Computed values

Within DFT-PBEsol, VMoSi4 in Cmme, No. 67 is found to have a density of electronic states g(E) within roughly 0.4 eV on either side of the Fermi level of 0.316 states/eV per atom, an E_Hill of 374.1 GPa and a highest Γ-point phonon frequency of the simulation cell of 425.2 1/cm.